Calculated properties

| formula | symmetry | system | theory | theoretical E_g [eV] |
|---|---|---|---|---|
| Fe2Mn | C2/m, no. 12 | +3% uniaxial strain along [010] | HSE03 | 0.0 |